A-type La₂O₃, Mg_La defect by r²SCAN -> minimum Mg–O interatomic distance in charge state +1 1.97 angstrom, Mg displacement from the ideal lattice site, charge state +1 0.51 angstrom, minimum Mg–O interatomic distance in charge state -1 2.01 angstrom, Mg displacement from the ideal lattice site, charge state -1 0.66 angstrom